amorphous In-Zn oxide (In:Zn = 2:1), nearest metal to an H on metal at an O vacancy holding one H (charge -1; with two electrons trapped on metals)
functional: HSE06 on r2SCAN geometries
remark: such values missed their lab check; a learned potential made the glass; most sites may ionize in a larger cell; some sites aren't minima in HSE06; some sites include a lasting rearrangement of the glass; most sites are probably less stable than at charge +1
size of the quadrupole coupling C_Q of ⁶⁷Zn (mean over 8 sites where that is Zn): 19.4 MHz
size of the quadrupole coupling C_Q of ⁶⁷Zn (lowest of 8 sites where that is Zn): 9.7 MHz
size of the quadrupole coupling C_Q of ⁶⁷Zn (highest of 8 sites where that is Zn): 31.5 MHz
scatter (1σ) of the size of the quadrupole coupling C_Q of ⁶⁷Zn (over 8 sites where that is Zn): 6.8 MHz